DFT results

* rutile GeO₂ (P42/mnm) containing 2.2×10²¹ cm⁻³ substitutional Mo on Ge sites (6.25% site fraction), neutral dopants in a periodic supercell, undoped r2SCAN lattice parameters, without SOC: r²SCAN (remark: not checked against measurements) band center of the lowest minority-spin Mo d-derived CB state above the valence-band maximum 3.62 eV, minimum energy of the lowest spin-minority Mo d level in the CB, measured from the valence band maximum 3.43 eV, E_top(lowest minority-spin Mo d, CB) − E_VBM 3.75 eV, fractional occupation of the lowest minority-spin Mo d level in the CB 0.0 %, PDOS weight on Mo of the lowest minority-spin Mo-d conduction-band level 78 %